Calculated properties

[HSE06 hybrid DFT] Ta-Ru compound Ta7Ru [I4/mmm]: density of states within about 0.2 eV of the Fermi level = 0.674 states/eV per atom, shear modulus (Hill average) = 68.55 GPa, Young's modulus (Hill average) = 186.3 GPa, elastic constant C11 = 312.4 GPa, elastic constant C12 = 183.3 GPa, elastic constant C13 = 170.6 GPa
[r2SCAN meta-GGA] Cd6MgS6Se2Zn [Fmm2], (010) biaxial strain, ε = +1.2%: mean electron effective mass = 0.16 electron masses